Simulation summary

Q: What does transition-state theory on optB88-vdW//r2SCAN+rVV10 give for the reaction [C6H13S]* + MoCl5 → Cl* + [C6H13S]MoCl4* at a full inhibitor layer of hexanethiol (bound by HexSH → C6H13S* + ½ H2; 5.9 per nm²) on clean Mo(110) (1.54 nm² supercell, gas pressure 10 Pa) (remark: not checked against measurements; each molecule is taken to wait as the bound ion; from a constrained structure, not a true saddle; the top may be a constrained point on the way into the layer; with estimated vibrations)?
A: The lg(k$_{rev}$/s⁻¹), T = 400 °C is -2.4.

Task: estimate the transition-state theory on r2SCAN+rVV10 result for the reaction Ta(NtBu)(NMe2)3 → C10H26N4Ta* + H* (by C-H scission; Ta(NtBu)(NMe2)3 = (tert-butylimido)tris(dimethylamido)tantalum) at a full inhibitor layer of aniline (bound by aniline → C6H6N* + ½ H2; 5.4 per nm²), less one molecule per cell, on clean Cu(111) (1.48 nm² supercell, gas pressure 10 Pa) (remark: not checked against measurements; a product has no bond to the surface, and might desorb; with estimated vibrations).
Answer: lg(k$_{rev}$/s⁻¹), T = 250 °C 3.6

Q: What does transition-state theory on optB88-vdW//r2SCAN+rVV10 give for the reaction RuO4 → RuO3* + O* at a full inhibitor layer of CF3COOH (bound by CF3COOH → C2O2F3* + ½ H2; 5.6 per nm²) on clean TiN (100) facet (1.78 nm² supercell, gas pressure 10 Pa) (remark: not checked against measurements; from a constrained structure, not a true saddle; other bonds change too; the inhibitors move aside, over an unknown barrier; the top is only an upper limit; the top may be a constrained point on the way into the layer; with estimated vibrations)?
A: The lg(k$_{rev}$/s⁻¹), T = 250 °C is -1.2.

Task: estimate the transition-state theory on optB88-vdW//r2SCAN+rVV10 result for the reaction Hf(NO3)4 → HfN4O12* (with its ring open) at a full inhibitor layer of butanethiol (bound by BuSH → C4H9S* + ½ H2; 5.7 per nm²), less one molecule per cell, on clean Ru(0001) (1.57 nm² supercell, gas pressure 10 Pa) (remark: not checked against measurements; from a constrained structure, not a true saddle; the inhibitors move aside, over an unknown barrier; the top may be a constrained point on the way into the layer; with estimated vibrations).
Answer: lg(k$_{rev}$/s⁻¹), T = 250 °C 2.5